Task: estimate the r²SCAN result for strontium monosilicide (SrSi) [#166] (remark: doubtful).
Answer: Drude ħω_p (c-axis component) 1.436 eV

Q: What does GGA-PBEsol give for NbAg2Cu [#123] (fixed NbRu2Cu cell)?
A: The Drude ħω_p (c-axis component) is 5.161 eV, the ⟨ρλ⟩ (orientational average) is 6.898 10⁻¹⁶ Ω m², the ρ_0λ within the basal plane is 8.262 10⁻¹⁶ Ω m² and the ρ × λ parallel to the c axis is 5.185 10⁻¹⁶ Ω m².

Q: What does r²SCAN give for HfPdNi2Ge2 [#99] (remark: doubtful)?
A: The Drude ħω_p (c-axis component) is 2.788 eV.

Task: estimate the GGA-PBEsol result for La2InCuSi2 [#187] (fixed La2AgCuSi2 cell) (remark: doubtful: two programs disagree under PBEsol).
Answer: Drude ħω_p (c-axis component) 2.453 eV and ρ × λ parallel to the c axis 18.34 10⁻¹⁶ Ω m²

Q: What does GGA-PBEsol give for ScHfZn4 [P4/mmm] (remark: doubtful)?
A: The Drude ħω_p (c-axis component) is 4.665 eV and the ρ × λ parallel to the c axis is 13.05 10⁻¹⁶ Ω m².

Q: What does r²SCAN give for Mo2NbRu2Cu [P4mm] (remark: doubtful)?
A: The Drude ħω_p (c-axis component) is 4.801 eV and the ρ × λ parallel to the c axis is 14.65 10⁻¹⁶ Ω m².

Q: What does r²SCAN give for Ag2CuIn [#123] (remark: doubtful)?
A: The Drude ħω_p (c-axis component) is 8.315 eV.

Task: estimate the r²SCAN result for V4Nb [#166] (remark: doubtful).
Answer: Drude ħω_p (c-axis component) 6.101 eV